According to vdW-DF3-opt1, Cu3Au-type Pt$_{3}$In (uniaxially strained by +3.6% along [001]) has a lowest optical phonon at the zone centre (negative if imaginary) of 89.18 cm⁻¹.
At the DFT-r2SCAN level, tetragonal AuPd$_{2}$In (P4/mmm) shows a formation energy of -0.48 eV per atom.
At the DFT-r2SCAN level, tetragonal HfVTi$_{2}$N$_{4}$ (I4/mmm) (remark: not the ground state; doubtful) shows a volume of 9.9 Å³ per atom.
At the DFT-PBEsol level, TiCu2Sb (P4/mmm) shows an elastic Debye temperature of 378.6 K.